DFT results

According to r2SCAN, an O atom (bonded to 2 Ga and 1 Zn; 2.91 Å from the defect) at an O vacancy holding one H (charge -1; as H on metal; the missing O was bonded to 2 In and 1 Zn; nearest metals In at 2.1 Å, In at 2.1 Å, Zn at 2.2 Å, Zn at 2.7 Å and Zn at 3.6 Å) in InGaZnO<sub>4</sub> in a low-density amorphous state at 4.75 g/cm³ (remark: not checked against measurements; a learned potential made the glass; metals trap two of the electrons, and in HSE06 such forms are almost never as stable as charge +1; without the cell's charged background, about 0.2 eV higher per unit of positive charge; with the core hole its sign may differ) has an O 1s XPS binding energy shift (initial-state approximation) referenced to the mean of all O sites in the defect-free film of 0.21 eV and an O 1s binding energy shift in the initial-state approximation, relative to the same atom without the defect of -0.32 eV.